Zn2In3 (P63/mmc), Hg_In (10-fold site), 1 out of 18
functional: PET-OMat-S (machine-learned potential)
substitution energy E_sub: 0.07 eV

CaAuAgIn (F-43m)
functional: DFT (PBEsol)
near-Fermi-level density of states (DOS, window half-width ≈ 0.4 eV): 0.390 states/eV per atom

Cu2SiTe3 (Imm2)
functional: r2SCAN+SOC
calculated E_gap: 0.00 eV

TaW6 (R-3), (10-10) surface, 6.8 Å film
functional: DFT (r2SCAN)
work function φ: 4.56 eV

Mg2Sc3Ag (P4/mmm)
functional: DFT (r2SCAN)
E_form: -0.13 eV atom⁻¹

Y2Pd6B (P4/mmm), neutral Va_Y, 36-site supercell, all Δμ = 0 relative to the elemental phases
functional: hybrid DFT (HSE06)
remark: doubtful: it includes the strain energy of another functional's geometry
formation enthalpy: 3.33 eV

Zr4PdAg (P4/mmm)
functional: optB88-vdW
near-Fermi-level density of states (DOS, window half-width ≈ 0.4 eV): 0.655 states/eV per atom

RuPtAl2 (P4/mmm), Pd substituting for Pt, 1 in 8
functional: r2SCAN+rVV10
substitution energy E_sub: 0.41 eV